Simulation summary

* reactant complex of the gas-phase reaction Al(CH3CH(CH3)O)(CH3)2 + SiH3OSiOSiH3 → Al(Si(CH3)(OSiH3)2)(CH3CH(CH3)O)(CH3), singlet; second reactant: a molecular model of a twofold Si, which is a silylene; surface modeled: silica: ωB97X-D3(BJ) scissile Al–C bond distance 1.95 Å, aluminum-carbon bond order from Mayer analysis for the bond that the reaction breaks 1.13, aluminum–silicon distance for the bond that the reaction forms 3.19 Å, Mayer bond index of the Al-Si bond that the reaction creates 0.06, silicon–carbon distance for the bond that the reaction forms 4.03 Å, Mayer bond index of the Si-C bond that the reaction creates 0.00
* Ge, divacancy (V<sub>Ge</sub>–V<sub>Ge</sub>), at the measured lattice, charge -3, spin 1/2, about C1 symmetry, nucleus: Ge with 4 Ge at 2.45 to 2.52 Å, 2.52 Å from the atom with the most spin: HSE06 (remark: probably depends on the cell's size; sensitive to the k-mesh) N↑ − N↓ in the atom's Voronoi cell 0.053 electrons, integrated s spin density inside the atomic PAW sphere 0.006 electrons, PAW-sphere p spin population of the atom 0.022 electrons, atomic d spin population ρ<sub>d</sub> (PAW sphere) 0.001 electrons
* gaseous TeH(OMe), name: hydrido(methoxo)tellurium: ωB97M-V//ωB97X-D3(BJ) weight of Te-centered 5p orbitals in the vertical-ionization hole orbital 92 %, weight of O-centered 2p orbitals in the vertical-ionization hole orbital 6 %, root-mean-square (RMS) radius of the orbital from which the electron is removed in vertical ionization 1.6 Å
* gas-phase ion-pair formation e⁻ + Si(allyl)Me3 → SiMe3⁺ + allyl⁻ + e⁻: B2GP-PLYP-D3(BJ)//ωB97X-D3(BJ) (remark: not checked against measurements) 0 K thermochemical limit for the reaction 8.93 eV
* gaseous Pt(MeCp)(CH3)3, 10 Pa in a N<sub>2</sub> background of 100 Pa: unimolecular rate theory on PBE0-D3(BJ) (remark: the same calculation in ωB97M-V missed its lab check on main-group rates; faster routes may be missing) common logarithm of the upper bound to the total one-step unimolecular thermal decomposition rate in s⁻¹ at 100 °C -10.7, common logarithm of the upper bound to the total one-step unimolecular thermal decomposition rate in s⁻¹ at 200 °C -4.4, common logarithm of the upper bound to the total one-step unimolecular thermal decomposition rate in s⁻¹ at 300 °C -0.4, common logarithm of the upper bound to the total one-step unimolecular thermal decomposition rate in s⁻¹ at 400 °C 2.5, temperature at which the upper bound on the total single-step unimolecular decomposition rate constant reaches 0.01 s⁻¹ 255 °C
* single Mo adatom on W(110) with Ir in a quarter of its top layer: transition-state theory on PBEsol with r2SCAN+rVV10's prefactor (remark: not checked against measurements; the added element's arrangement is assumed) site-to-site jump frequency per path along the easiest direction at 25 °C 5.2e-10 s⁻¹, site-to-site jump frequency per path along the easiest direction at 100 °C 1.3e-05 s⁻¹, site-to-site jump frequency per path along the easiest direction at 250 °C 1.2 s⁻¹, site-to-site jump frequency per path along the easiest direction at 400 °C 730 s⁻¹
* lone platinum (Pt) atom on free-standing pristine monolayer 1H-MoS<sub>2</sub>, lattice stretched 4% in both in-plane directions, adsorption site, 81-atom periodic sheet: HSE06+rVV10 on r2SCAN+rVV10 geometries HOMO energy relative to the vacuum level on the atom's side -5.98 eV, LUMO energy relative to the vacuum level on the atom's side -4.81 eV
* perovskite CaTiO3 with 3 Sn for Ti in 8 formula units, one quasi-random cell, stress-free, space group P1, pseudocubic axes a ≤ b ≤ c: PBEsol (remark: the same calculation in PBEsol on the r2SCAN+rVV10 structure missed its lab check) ion-clamped dielectric constant in the a direction 5.27, ε^∞_bb 5.28, cc component of the high-frequency dielectric tensor ε<sub>∞</sub> 5.19
* gas-phase reaction Hf(NMe2)3(OH) → Hf(NMe2)2(OH) + NMe2: a collision-limit estimate on ωB97M-V//PBE0-D3(BJ) (remark: not checked against measurements) maximum possible log10 k∞ at 200 °C, k∞ in s⁻¹ -23.5, maximum possible log10 k∞ at 300 °C, k∞ in s⁻¹ -16.0, maximum possible log10 k∞ at 400 °C, k∞ in s⁻¹ -10.8
* aqueous species Ge(OH)<sub>6</sub>²⁻, singlet with an octahedral ligand arrangement: B3LYP-D4/C-PCM with no outer waters highest harmonic vibrational frequency 3807 cm-1
* Si-terminated Mo<sub>3</sub>Si(110) with subsurface interstitial O, O areal density 1.5 nm⁻², energetically preferred site in the top 2.15 Å of the solid: rev-vdW-DF2 (remark: this method missed its lab check on pure metals) ΔE<sub>abs</sub> of O vs. gas-phase H<sub>2</sub>O − H<sub>2</sub> (negative = exothermic) 2.10 eV, ΔE relative to on-surface O 2.79 eV
* fcc Cu(111) / one sheet of h-BN / fcc Cu(111) junction, listed from the bottom up, strained by up to 0.3%, close-packed rows parallel, the two leads twinned, taking the sheet's zigzag rows: r2SCAN+rVV10 (remark: an idealized interface) Q<sub>Bader</sub>/A of the lower Cu 0.1 e/nm², net Bader charge per area of the h-BN -0.2 e/nm², areal Bader charge density of the top Cu 0.1 e/nm²